When Cl substituting for Te (next to 3 Sc) in SrSc2Te4 [P21/m] (1 in 16) is calculated with DFT (PBEsol) (remark: doubtful), the total spin moment per cell is 0.089 μB and the largest local magnetic moment (spin contribution) is 0.020 μB.
We ran MS0 on Si substituting for Ge in Hf2Ge [I4/mcm] (1 in 8) (remark: doubtful: it includes the strain energy of another functional's geometry) and found that its substitution energy is 0.15 eV.
We ran DFT (PBEsol) on the (001) tetragonal Fe-Co compound Fe3Co2 surface [I4/mmm] (21.1 Å thick) and found that its electronic density of states near the Fermi level (within about 0.2 eV) is 0.859 states/eV per atom, its spin polarisation in the vicinity of the Fermi level is -60.71 % and its largest local magnetic moment (spin contribution) is 2.884 μB.
When Ta-site vanadium in cubic Ta4AlS8 (tantalum aluminum sulfide) [F-43m] (V doping level: 25%) is calculated with DFT (PBEsol), the lattice constant a is 9.797 Å, the mean dopant–neighbour distance over the 9 closest atoms is 2.574 Å and the change in cell volume per atom is -2.575 %.
When the (100) surface of CsNaHgTe2 [I-4m2] (7.1 Å film) is calculated with hybrid DFT (HSE06), the computed band gap is 1.12 eV.
We ran DFT (r2SCAN) on the (010) orthorhombic Np-Pt compound NpPt surface [Cmcm] (10.3 Å thick) (remark: doubtful: the cells may be in different spin or electronic states, so their differences needn't come from the stated change) and found that its electronic density of states near the Fermi level (within about 0.2 eV) is 0.931 states/eV per atom, its spin polarisation in the vicinity of the Fermi level is 39.70 % and its largest local magnetic moment (spin contribution) is 3.993 μB.
We ran hybrid DFT (HSE06) on hexagonal La-Pt-Bi compound LaPtBi [P6_3mc] and found that its computed band gap is 0.00 eV.
When Br-site S (site 2 of 2) in monoclinic FeZrBr6 (iron zirconium bromide) [C2/m] (1-in-24 replacement) is calculated with TASK, the total spin moment per cell is 1 μB.
We ran HISS on orthorhombic Cd2Zn3S4Se [Imm2] and found that its electron effective mass m* is 0.19 m₀.
When the (100) surface of MgGaNO [Pca21] (5.6 Å film) is calculated with DFT (r2SCAN), the specific surface energy is 1.59 J/m2.
When the (11-20) surface plane of trigonal GdAl2Si2 (gadolinium aluminum silicide) [P-3m1] (8.3 Å thick) is calculated with r2SCAN+SOC, the electronic density of states near the Fermi level (within about 0.2 eV) is 0.382 states/eV per atom, the largest local magnetic moment (spin contribution) is 6.951 μB and the maximum on-site orbital magnetic moment (absolute value) is 0.017 μB.
We ran DFT (r2SCAN) on the (10-11) surface of IrNi2Sb6 [P-31m] (11.3 Å film) and found that its avg. NN distance r_NN is 2.532 Å, its distance between the top and bottom atomic planes of the slab is 10.33 Å and its minimum distance between any two atoms is 2.435 Å.